crystal  symmetry  theory  remark  top zone-centre optical mode [1/cm]
ordered Sn0.125Ge0.125Si0.75  Pmm2, orthorhombic  GFN1-xTB (tight binding)  without LO-TO splitting  461